When RhS8V4 (P-1, no. 2) is calculated with r²SCAN, the D_calc is 4.22 g cm⁻³, the energy above the convex hull of competing phases is 18 meV atom⁻¹ and the cohesive energy is 4.74 eV per atom. When Ni11V8O32 (P-1) is calculated with r2SCAN+U, the D_calc is 4.72 g cm⁻³ and the energy above the convex hull of competing phases is 40 meV atom⁻¹. When Zr(CO3)(OH)2 (P21, no. 4) is calculated with r2SCAN+rVV10, the D_calc is 4.09 g cm⁻³, the energy above the convex hull of competing phases is 37 meV atom⁻¹ and the cohesive energy is 5.67 eV per atom. We ran r²SCAN on V2Mo2O11 (P21/m) and found that its D_calc is 3.88 g cm⁻³ and its cohesive energy is 5.69 eV per atom. When Hf20Se12Sr (P2/m, no. 10) is calculated with r²SCAN, the D_calc is 10.54 g cm⁻³, the energy above the convex hull of competing phases is 45 meV atom⁻¹, the cohesive energy is 5.85 eV per atom and the electronic DOS g(EF) is 0.23 per eV per atom. We ran r²SCAN on TiV12N3 (P-1) and found that its D_calc is 6.05 g cm⁻³, its energy above the convex hull of competing phases is 105 meV atom⁻¹, its cohesive energy is 5.27 eV per atom and its electronic DOS g(EF) is 0.75 per eV per atom. Measurements on Ta2O5 (phase not stated) find a density of 8.2 g/cm³ (given as specific gravity) and a cohesive energy of 7.16 eV per atom (atomization enthalpy at 298 K, from measured heats, thermochemical cycle). We ran r2SCAN+rVV10 on Ta2O5 (C2/m) and found that its D_calc is 5.84 g cm⁻³, its energy above the convex hull of competing phases is 110 meV atom⁻¹ and its cohesive energy is 7.44 eV per atom. When As2Rh2Tl (I4/mmm, no. 139) is calculated with r²SCAN, the D_calc is 8.71 g cm⁻³, the energy above the convex hull of competing phases is 16 meV atom⁻¹, the cohesive energy is 4.16 eV per atom and the electronic DOS g(EF) is 0.33 per eV per atom. When HfO6Sr2Zr (P21/c, no. 14) is calculated with r²SCAN, the D_calc is 6.52 g cm⁻³, the energy above the convex hull of competing phases is 0 meV atom⁻¹ and the cohesive energy is 6.89 eV per atom. We ran r²SCAN on lead uranate (Cmmm, no. 65) and found that its D_calc is 8.41 g cm⁻³ and its cohesive energy is 5.86 eV per atom. We ran r²SCAN on AlGaLaO6Sm (Pc, no. 7) and found that its D_calc is 7.18 g cm⁻³ and its energy above the convex hull of competing phases is 21 meV atom⁻¹. We ran r²SCAN on CaSb3Y2 (Immm, no. 71) and found that its D_calc is 5.25 g cm⁻³, its energy above the convex hull of competing phases is 71 meV atom⁻¹, its cohesive energy is 4.22 eV per atom and its electronic DOS g(EF) is 0.47 per eV per atom. We ran vdW-DF3-opt2 on SnGeSe2 (Pm) and found that its D_calc is 5.81 g cm⁻³ and its energy above the convex hull of competing phases is 20 meV atom⁻¹. We ran r²SCAN on calcium metatantalate (Pmc21, no. 26) and found that its D_calc is 7.12 g cm⁻³, its energy above the convex hull of competing phases is 28 meV atom⁻¹ and its cohesive energy is 7.16 eV per atom. We ran r²SCAN on Fe4Ni15Ge (Cm) and found that its D_calc is 8.94 g cm⁻³, its energy above the convex hull of competing phases is 36 meV atom⁻¹, its cohesive energy is 4.73 eV per atom and its electronic DOS g(EF) is 0.61 per eV per atom. When AtMn15NaSe15 (C2, no. 5) is calculated with HSE, the D_calc is 4.35 g cm⁻³ and the energy above the convex hull of competing phases is 47 meV atom⁻¹.